Simulation summary

- AlCo2Lu2 (Immm), (114) slab: r2SCAN work function 3.5 eV
- Y2CaTe4 (P2/m), (110) slab: r²SCAN+rVV10 surface energy 0.6 J/m2
- Bi2Sr4O (I4mm): G0W0 with spin-orbit coupling calculated band gap 1.4 eV
- Na2ZrS3 (C2/m): DD-r²SCANH with spin-orbit coupling calculated band gap 3.2 eV
- AuBa8Sb5 (I-4), neutral Ba vacancy defect (VBa), Ba-rich conditions: r²SCAN+rVV10 defect formation energy 3.5 eV
- GaOF (Pmn2_1): HSE06 volume 11 Å³/atom
- ZnBeSi2P4 (I-4), (102) slab: r2SCAN surface energy 1.1 J/m2
- CoTbGe (Pnma): r2SCAN bulk modulus 75 GPa
- RhSi2O(PO4)3 (P321): r2SCAN net moment 0.0 μB/atom
- D03 WTa3 (Fm-3m), (110) slab: r2SCAN surface energy 2.8 J/m2
- Eu2PBr2 (P-3m1), (0001) surface: r²SCAN+rVV10 surface energy 0.1 J/m2
- Sc2Se3 (Fddd): r2SCAN net moment 0.0 μB/atom